DFT results

Sr2Ni3O5 (Cmmm) by DFT-LDA => electronic density of states near the Fermi level (within about 0.2 eV) 0.748 states/eV per atom, degree of spin polarisation around E_F -30.49 %, maximum local spin moment 0.352 μ_B
Pd2Pt6In (Imm2, orthorhombic), +2.25% biaxial strain in the (100) plane by HSE06 hybrid DFT => electronic density of states near the Fermi level (within about 0.2 eV) 0.652 states/eV per atom, E_strained − E_unstrained 4.828 meV/atom, ⟨σ_∥⟩ (tension positive) 2.543 GPa